| crystal | space group | case | functional | result | experiment |
|---|---|---|---|---|---|
| TiSi2-type RuAl₂ | - | at 2 GPa | HSE06@PBE | computed min. direct gap 1.758 eV | - |
| AuLiCuPSe₄ | No. 82 | uniaxially strained by +1.5% along [001], zero transverse strain | HSE06 hybrid DFT | computed min. direct gap 1.467 eV; strain energy per atom 0.914 meV per atom; σ_uniaxial (tensile > 0) 0.871 GPa | - |
| CdHe2TiF6 | Fm-3m | - | r2SCAN0 | computed min. direct gap 8.128 eV | - |
| zinc-blende gallium antimonide | - | +2.4% (111) biaxial strain | HSE06 hybrid DFT | computed min. direct gap 0.364 eV | unstrained GaSb (F-43m): band gap = 0.68 eV (300 K) |
| SrNiTeO₆ | No. 149 | (0001)-plane biaxial strain: +3.6%, cell clamped out of plane | DD-RSH-CAM+SOC | computed min. direct gap 4.346 eV | - |
| Rb₂SeCl₄IBr | No. 107 | applied [100]–[001] shear of +0.75% | HSE06 hybrid DFT | computed min. direct gap 2.803 eV | - |
| In3Al2PSb4 | R3m | +1% biaxial strain in the (0001) plane | PBE0 | computed min. direct gap 0.918 eV | - |
| Lu₂Se₃ (lutetium(III) selenide) | No. 11 | - | WC | computed min. direct gap 0.921 eV | - |
| CuAu-ordered GaAlAs2 | P-4m2 | at 2 GPa | PBEsol+D3 | computed min. direct gap 1.112 eV | - |
| yttrium indium nitride (Y₅InN₆) | No. 10 | +0.8% (010) biaxial strain | DD-RSH-CAM | computed min. direct gap 1.764 eV | - |
| Ga₂Y₂BN₅ | No. 44 | - | HSE06 hybrid DFT | computed min. direct gap 1.968 eV | - |
| Ti₃Si₄C₇ | No. 160 | - | HSE06 hybrid DFT | computed min. direct gap 1.981 eV; harmonic mean of the directional hole effective masses 0.722 m₀ | - |
| CuAu-I ordered InGaAs2 | P-4m2 | +2% uniaxial strain along [001] | HSE06 hybrid DFT | computed min. direct gap 0.570 eV; strain energy per atom 2.197 meV per atom; σ_uniaxial (tensile > 0) 1.424 GPa | unstrained Ga0.5In0.5As (alloy, F-43m): band gap = 0.81 eV |
| ordered Sn₀.₂Ge₀.₄Si₀.₄ | No. 8 | - | HISS | computed min. direct gap 1.015 eV; harmonic mean of the directional hole effective masses 0.155 m₀ | - |
| LaPbSbO₆ | No. 149 | +2% (112̄0) biaxial strain | SCAN | computed min. direct gap 2.587 eV | - |
| AlB₄P₃As₂ | No. 160 | at 1.5 GPa | revTPSS | computed min. direct gap 1.625 eV | - |